DFT-r2SCAN run on Li8Zn2Ge3 (R-3c) finished: average volume of lithium atoms by Bader partitioning = 3.8 Å³, average volume of zinc atoms by Bader partitioning = 22.6 Å³, average volume of germanium atoms by Bader partitioning = 40.3 Å³
DFT-r2SCAN run on hexagonal Mg9Cu2Al3Si7 (P-6) finished: average volume of magnesium atoms by Bader partitioning = 6.5 Å³, average volume of copper atoms by Bader partitioning = 20.9 Å³, average volume of aluminum atoms by Bader partitioning = 9.4 Å³, average volume of silicon atoms by Bader partitioning = 34.9 Å³